Computed values

1. PdMoTi2 (No. 225), V(Pd)^{×}, 32-atom cell: AM05 density of states within about 0.4 eV of the Fermi energy 0.661 states/eV per atom